{"compound": "gaseous CrI3⁺", "system": "quintet, rearranged, cation of: chromium triiodide", "method": "ωB97X-D3(BJ)", "d_min(Cr–I) [Å]": 2.465}